Calculated properties

Formula & Space group & System & Functional & Cell parameter a [Å] & Cell length b [Å] & c-axis length [Å] & Average of the 4 shortest interatomic distances from the doping site [Å] & Relative change in volume per atom [%] \\
\hline
MgSnZn2O4 & Cm & Cd substituting for Zn (site 2 of 2), 1 in 8 & PBEsol & 11.90 & 3.377 & 5.629 & 2.242 & 1.071 \\